DFT results

Calculations on the bond-breaking step MoO2I2* → MoO2I* + iodine adatom on molybdenum (321) with a preadsorbed NH density of 12.6 nm⁻² (1.11 nm² cell) with RPBE//rev-vdW-DF2 yield a TS energy vs. gas-phase reactant of -1.85 eV and a transition-state energy relative to that on the clean surface, both referenced to the gas phase of 2.81 eV.
With rev-vdW-DF2, we obtain for the loss of one H atom from adsorbed CH3CH2OH to the Ru(0001) surface, leaving CH3CHOH* and H*, at a chlorine precoverage of 5.9 atoms per nm² (1.02 nm² cell) (remark: this method missed its lab check on clean surfaces' barriers; any barrier to entering the layer is left out) a TS energy vs. gas-phase reactant of -0.05 eV.
Calculations on the reaction Rh(EtCp)(CO)2* → Rh(cyclo[C(CHCH3)CHCHCHCH])(CO)2* + H* on Rh(111) precovered with 7.6 CO per nm² (1.57 nm² cell) with RPBE//rev-vdW-DF2 (remark: any barrier to entering the layer is left out) yield a TS energy vs. gas-phase reactant of 1.51 eV.
Calculations on the bond-breaking step CH3CH2I* → CH2CH2I* + hydrogen adatom on iridium (111) with a preadsorbed PF3 density of 2.9 nm⁻² (1.03 nm² cell) with optB88-vdW//rev-vdW-DF2 (remark: the same calculation in rev-vdW-DF2 missed its lab check on clean surfaces' barriers; any barrier to entering the layer is left out) yield a TS energy vs. gas-phase reactant of -0.13 eV.